- α-quartz SiO2(0001) with 9.7 geminal silanols per nm², ordered monolayer of the silanetriol C2H8O3Si (O-H* + R-Si(OH)3 → O-Si(OH)2R* + H2O, R = ethyl): BEEF-vdW on rev-vdW-DF2 geometries (remark: not checked against measurements; the silanes aren't cross-linked; a small difference, which magnifies errors) incremental reaction energy per added molecule (3.25 → 4.87 nm⁻², negative if exothermic) -0.1 eV
- o-HfO2 (space group Pca2_1, #29), O-site vacancy, charge -1, spin 1/2, on the O site with 4 Hf at a mean 2.18 Å, about C1 symmetry, nucleus: Hf with 7 O at 2.03 to 2.26 Å, 5.86 Å from the atom with the most spin: hybrid DFT (HSE06) (remark: the electron may be partly the host's own) atomic spin population (Voronoi partitioning) 0.004 electrons, d contribution to the site's PAW-sphere spin magnetisation 0.003 electrons
- amorphous In-Ga oxide (In:Ga = 1:1), O atom (bonded to 3 In and 1 Ga; 3.70 Å from the defect) at interstitial H (charge +1; as a hydroxyl; nearest metals Ga at 2.4 Å, Ga at 2.5 Å, In at 2.5 Å, In at 2.6 Å and Ga at 3.1 Å): LAK on r2SCAN geometries (remark: such values missed their lab check; a learned potential made the glass) ¹⁷O quadrupolar coupling constant C_Q 1.90 MHz
- Cu3Al (space group Pmmn), interstitial Cu, with the a axis shorter than b: r2SCAN + transition-state theory with r2SCAN vibrations (remark: this method missed its lab check on diffusion in compounds; the barrier is too low for transition-state theory) base-10 logarithm of the b-axis defect diffusivity in cm²/s at 300 °C -2.4
- single Pb atom on unsupported 1H-phase MoSe2 monolayer with a pore left by removing one Mo and its full shell of six Se, at its landing site: r2SCAN+rVV10 Q_B(Pb) -0.19 e, Hirshfeld atomic spin moment, Pb 0.02 μ_B, net spin moment 2 μ_B, closest Pb–Mo distance 3.08 Å
- an isolated pair of neutral Hf and Ir atoms, lowest electronic state found, relative to the separate atoms: scalar-relativistic ωB97M-V (remark: not checked against measurements) pair interaction energy at an interatomic distance of 1 Å 271.7 eV
- V_O in low-density a-InGaZnO4 (5.53 g/cm³), 168-atom cell, configuration 5: DD-PBE0 + transition-state theory with r2SCAN prefactors (remark: a learned potential made the glass; not checked against measurements; corrected for the glass's own relaxation) activation energy of the defect diffusion coefficient, charge +2, 100–400 °C 1.50 eV, log10 D_0 (cm²/s), q = +2, 100–400 °C -1.4
- diamond (C), F in an interstitial position, q = +1, n_def = 1 × 10²⁰ cm⁻³, no scattering by free carriers: PBEsol (partly with r2SCAN force constants) + T-matrix and Boltzmann transport (remark: the same calculation in r2SCAN missed its lab check on dopants that give free carriers; from a small supercell, whose images affect the defect strongly; rough, as an atom is too loosely held to be harmonic) lattice thermal conductivity reduction at room temperature 60 %, increase in inverse thermal conductivity at room temperature 0.64 m K/kW
- wurtzite AlN doped with 16.7% Sb on the cation sites, stress-free, Al40Sb8N48 SQS supercell, one configuration: hybrid DFT (HSE06) (remark: this method missed its lab check) calculated bandgap (counting any defect levels) 1.15 eV
- borophosphosilicate glass with a 3:2:14 molar ratio of boron to phosphorus to silicon (model composition Si28B6P4O75), reaction P=O + H2O → P(OH)-OH of one molecule with one P=O bond, one reaction site chosen for a low transition state: 1.45 Å double bond, attacked P 4-fold coordinated by O, doubly bonded O coordinated to 1 P: PBE0-D3(BJ) on r2SCAN+rVV10 geometries (remark: barely checked against measurements; the glass is a bond-switching model; other bonds change too; probably about 0.2 eV too low, to judge by coupled cluster on molecules; the highest of 2 saddles; a higher saddle may lie on the way) energy of the transition state with respect to the separated reactants (free molecule and glass) 0.69 eV
- gaseous Ti(SiH3)(NMe2)3: PBE0-D3(BJ) electric dipole moment 3.79 D, ε_HOMO -6.25 eV, calculated E_LUMO − E_HOMO 5.43 eV, ZPVE 707.0 kJ/mol, entropy at 298 K and standard pressure 568 J/(mol K), harmonic wavenumber of the strongest infrared band 2984 cm⁻¹
- gaseous Hf(OH)⁺, singlet, cation of: hydroxohafnium: r2SCAN-D4//ωB97X-D3(BJ) ΔE(singlet → triplet) excluding zero-point energy 0.16 eV
- NH3 adsorbed on Ge(111), with one Cl on each top Ge atom, coverage 0.80 per nm², intact: RPBE-D3//r2SCAN+rVV10 (remark: not checked against measurements) adsorption energy E_ads (negative = exothermic) -0.14 eV
- gas-phase reaction e + InH2Cl → InH2 + Cl⁺ + 2e: PBE0-D3(BJ)//ωB97X-D3(BJ) (remark: not checked against measurements) thermodynamic threshold energy at 0 K 17.12 eV
- bare copper(111), reaction Ru(EtCp)2 → C14H17Ru* + H* (by C-H scission; Ru(EtCp)2 = bis(ethylcyclopentadienyl)ruthenium) at a full inhibitor layer of pyrrole (bound by pyrrole → C4H4N* + ½ H2; 4.0 per nm²), less one molecule per cell,, slab cell with a surface area of 1.48 nm²: r2SCAN+rVV10 q_Bader of the reacting Cu atom at the transition state 0.19 e, q_Bader of the reacting C atom at the transition state -0.32 e, q_Bader of the reacting H atom at the transition state -0.08 e
- gas-phase reaction B(OH)3 → B(OH)2 + OH: CCSD(T)//PBE0-D3(BJ) (remark: not checked against measurements) bond-breaking enthalpy at 298 K 613.5 kJ/mol
- a Si dangling bond (backed by two Si and one O) near the interface of SiO2 on Si(001), 1.2 Å into the Si from interface 1, total charge 0, reaction: Si-H + HF → Si-F + H2: r2SCAN+rVV10 + transition-state theory with a kT/h prefactor (remark: one path at one site in one model; the reactants have a lower arrangement; not checked against measurements) log10 of the ZPE-corrected forward rate constant in s⁻¹ at 125 °C 1.3, log10 of the ZPE-corrected forward rate constant in s⁻¹ at 400 °C 6.3
- a-In–Ga–Zn–O with cation ratio In:Ga:Zn = 5:1:6, Zn atom (bonded to 4 O at 1.94 to 2.12 Å), defect-free, melt-quenched sample 2: r2SCAN with semicore states (remark: such values missed their lab check; a learned potential made the glass; the sign means little, as η is near 1) C_Q(⁶⁷Zn) 28.6 MHz
- clean α-Al2O3(0001), surface Al atom (bonded to 3 O and H; 0.4 Å above the adsorbate-free surface's top heavy atom) beside intact adsorbed SiH2I2, at a coverage of 0.73/nm²: PBEsol ΔSCF on r2SCAN+rVV10 geometries (remark: its lab check passed, but had no case like this; at best metastable, as a reacted form is lower) Al 2p3/2 CLS relative to the substrate component 0.52 eV
- bare Mo(110), inhibitor layer of aniline (bound by aniline → C6H6N* + ½ H2), 1.54 nm² cell: RPBE//r2SCAN+rVV10 (remark: r2SCAN+rVV10 missed its lab check on layers' densities and losses) differential reaction energy per molecule between coverages of 0 and 0.7 nm⁻² -1.16 eV, differential reaction energy per molecule between coverages of 0.7 and 1.3 nm⁻² -0.64 eV, differential reaction energy per molecule between coverages of 1.3 and 2 nm⁻² -0.69 eV, differential reaction energy per molecule between coverages of 2 and 2.6 nm⁻² -0.08 eV, differential reaction energy per molecule between coverages of 2.6 and 3.3 nm⁻² 0.73 eV
- scandium-doped AlN, hexagonal BN-like polymorph with planarity enforced, 16.7% cation-site doping, on a wurtzite-phase (0001) template at -2% epitaxial strain, single quasirandom Al40Sc8N48 supercell: r2SCAN+rVV10 V per cation 19.15 Å³, axial ratio 1.461, mean in-plane stress (tensile positive) -46.1 GPa
- c-Si, substitutional Ag, charge-state-specific ground-state geometry: hybrid DFT (HSE06) (remark: the spin is unsure) charge-state -1 relaxation volume, Fermi level pinned to the valence band edge 3.5 Å³, relaxation volume of the defect with charge -1, electron chemical potential at the CBM 6.4 Å³, lowest (most negative or least positive) strain derivative of the formation energy among defect orientations, (001) biaxial tension, charge state -1, Fermi level at the valence band maximum -181 meV/%, maximum dE_f/dε over defect orientations for biaxial tensile strain in the (001) plane, q = -1, E_F at the VBM 50 meV/%, strain derivative of the defect formation energy for uniaxial stress along [110] (tensile strain positive), charge state -1, E_F at the VBM, minimum over defect orientations -85 meV/%, upper limit over orientations of the formation energy vs. tensile strain slope, uniaxial stress along [110], charge -1, Fermi energy at the valence band edge 23 meV/%
- surface reaction CH2CHCH2_ads → CH2CHCH_ads + H_ads on CoAl(110), Al/Co termination: rev-vdW-DF2 TS C···H distance (bond cleavage) 1.72 Å, transition-state imaginary-mode wavenumber with immobile slab atoms, sign dropped 727 cm⁻¹, Bader charge on the adsorbate in the transition state (net) -0.85 e, zero-point energy contribution to the forward activation barrier -0.16 eV
- isolated neutral I–Ba atom pair, different orbitals for different spins, lowest state found: scalar-relativistic LDA (remark: unlike r2SCAN's) net unpaired electron count at an internuclear distance of 1.3 Å 1
- amorphous Ga2O3, H atom (of a hydroxyl; nearest O at 1.044 and 1.43 Å; its O has Ga at 1.84 Å (which has 4 O), Ga at 1.94 Å (3 O)) at interstitial H (charge -1; as a hydroxyl; nearest metals Ga at 2.5 Å, Ga at 2.6 Å, Ga at 2.6 Å, Ga at 2.7 Å and Ga at 3.0 Å): HSE06 on r2SCAN geometries (remark: such values missed their lab check, which had only other elements; a learned potential made the glass; metals trap two of the electrons, and in HSE06 such forms are almost never as stable as charge +1) quadrupolar coupling C_Q(²H) 0.115 MHz, asymmetry η_Q of the quadrupole coupling tensor 0.11
- monoclinic ZrO2 (space group P2_1/c, #14), pair made of H in an interstitial position and a Cl substitutional on O, charge 0, on the O site with 3 Zr at 2.05 to 2.16 Å, atom: O with 4 Zr at 2.05 to 2.29 Å, 4.2 Å from the defect: PBEsol ΔSCF on r2SCAN geometries (remark: such values missed their lab check) oxygen 1s core-electron binding energy minus its value at the same site in the defect-free lattice 0.29 eV, O 1s binding energy minus its site-averaged value in the defect-free lattice 0.51 eV
- V_O + S near the interface of a-Al2O3 on a-InGaZn4O7, a-Al2O3 side of interface 1, d = 0.1 Å: HISS (remark: one site in one model; the defect moves or rebonds away from this site; its depth differs with its charge; the same calculation in HSE06 missed its lab check) ε(+4/+2) − E_VBM, a-InGaZn4O7 1.33 eV
- bare tungsten(110), reaction Mo(C6H6)2 → C12H11Mo* + H* (by C-H scission) at a full inhibitor layer of butanethiol (bound by BuSH → C4H9* + S* + ½ H2; 2.7 per nm²), less one molecule per cell,, slab cell with a surface area of 1.48 nm²: r2SCAN+rVV10 (remark: not checked against measurements; a spectator ligand has slipped on or left its metal; a structure isn't fully relaxed; other bonds change too; the inhibitors move aside, over an unknown barrier) ΔE_r for forming the adsorbed products from the non-interacting reactants -2.92 eV
- vacant O site near the interface of SiO2 on the (001) surface of Si0.75Ge0.25 strained to Si, interface 2, depth 0.7 Å into a-SiO2, 2 silicon neighbors: hybrid DFT (HSE06) (remark: one site in one model; one charge is only metastable; this method missed its lab check; includes rebonding) ΔQ (+2/0) 12.2 amu^½ Å
- bare (10-10) surface of AlN, ordered monolayer of the thiol C12H26S (R-SH → RS* + H*, R = dodecyl, H* on a surface anion): rev-vdW-DF2 (remark: not checked against measurements; a small difference, which magnifies errors) incremental reaction energy per added molecule (2.59 → 3.24 nm⁻², negative if exothermic) -4.0 eV, incremental reaction energy per added molecule (3.24 → 4.32 nm⁻², negative if exothermic) -3.7 eV
- wurtzite Al0.67Sc0.33N doped with 8.33% La on the cation sites, stress-free, Al28Sc16La4N48 SQS supercell, one configuration: DFT (PBEsol) (remark: not checked against measurements) lattice constant a 3.333 Å, c lattice parameter 5.075 Å
- reaction tmeda* → CH3N(CH3)CH2CHN(CH3)CH3* + H* on Si-terminated CoSi2(111), tmeda: tetramethylethylenediamine: optB88-vdW//rev-vdW-DF2 (remark: the same calculation in rev-vdW-DF2 missed its lab check) transition-state energy relative to the adsorbed reactant 1.26 eV, energy of the activated complex relative to the reactant in the gas phase -0.43 eV